ErPaV2O8 in I-4, no. 82 by r2SCAN -> electron DOS mass m_de 9.7 m_0, CB effective density of states at 300 K 7.5e+20 cm^-3, energy offset of the next same-spin conduction band 0.09 eV, energy separation to the opposite-spin conduction band minimum 0.51 eV, hole effective mass 4.3 m_0, density of states effective mass of holes 2.7 m_0
SrAu5In in I-4m2 by r2SCAN -> EFG V_zz (Sr) -1.16 ×10²¹ V/m², EFG asymmetry parameter η at the Sr site 0.00, size of the Sr NMR quadrupolar coupling C_Q 8.53 MHz, maximum strontium nuclear quadrupole resonance (NQR) frequency 1.42 MHz, EFG V_zz (In) -6.79 ×10²¹ V/m², EFG asymmetry parameter η at the In site 0.00
NbZn2In in P4/mmm by r2SCAN -> V/N 16.7 A^3/atom
Np2Tc3Si4 in P2_1/c, no. 14 by r2SCAN -> shear modulus 81.5 GPa, elastic modulus 207 GPa, ν 0.27, crystal density 9.65 g/cm^3, bulk modulus −V(∂P/∂V) 147 GPa, universal elastic anisotropy index 0.21
RhCu3Al6 in P3m1, no. 156 by r2SCAN -> distance between the nearest copper and aluminum atoms 2.43 Å, distance between the nearest rhodium and aluminum atoms 2.45 Å
LaY2SnN in P4/mmm, no. 123 by r2SCAN -> mean atoms-in-molecules (AIM) charge on La 1.25 e, mean atoms-in-molecules (AIM) charge on Y 1.49 e, mean atoms-in-molecules (AIM) charge on Sn -2.21 e, mean atoms-in-molecules (AIM) charge on N -2.02 e
AlO(OH) in Cmc21 by r2SCAN+rVV10 -> ⟨V_Bader⟩(Al) 3.1 Å³, ⟨V_Bader⟩(O) 13.5 Å³, ⟨V_Bader⟩(H) 1.4 Å³
Ca8Al in I4/mmm by r2SCAN -> volume-normalised absorption cross-section of a small spherical particle in water over 400–700 nm 57 μm²/μm³, volume-normalised absorption cross-section of a small spherical particle in water over 700–1350 nm 5.8 μm²/μm³
Hf5In2C3 in R-3m, no. 166 by r2SCAN -> distance between the nearest hafnium and carbon atoms 2.23 Å, distance between the nearest hafnium and indium atoms 3.13 Å
MnRhPuO6 in C2/c, no. 15 by HSE06 -> calculated E_g^dir 1.33 eV
CsCuSe4 in P2_12_12_1, no. 19 by r2SCAN+rVV10 -> heat of formation -0.51 eV/atom
CuMnInSe3 in Cm, no. 8 by r2SCAN+rVV10 -> largest local spin moment inside an integration sphere 4.21 μ_B
hilgardite-type Eu2B5O9Br by r2SCAN -> distance between the nearest boron and oxygen atoms 1.36 Å, distance between the nearest europium and oxygen atoms 2.53 Å, distance between the nearest europium and bromine atoms 3.01 Å
SrPdSnGe2 in I4mm, no. 107 by r2SCAN -> imaginary dielectric function ε_2 (interband only) at 0.5 eV 65, imaginary dielectric function ε_2 (interband only) at 0.75 eV 21, imaginary dielectric function ε_2 (interband only) at 1 eV 22, imaginary dielectric function ε_2 (interband only) at 1.25 eV 20, imaginary dielectric function ε_2 (interband only) at 1.5 eV 16, imaginary dielectric function ε_2 (interband only) at 2 eV 13
La6CSe3S2 in C2/m, no. 12 by r2SCAN+rVV10 -> mean atoms-in-molecules (AIM) charge on La 1.58 e, mean atoms-in-molecules (AIM) charge on C -2.15 e, mean atoms-in-molecules (AIM) charge on Se -1.42 e, mean atoms-in-molecules (AIM) charge on S -1.55 e
LaAg6Al2 in P4/mmm, no. 123 by r2SCAN -> ⟨V_Bader⟩(La) 23.7 Å³, ⟨V_Bader⟩(Ag) 20.5 Å³, ⟨V_Bader⟩(Al) 15.1 Å³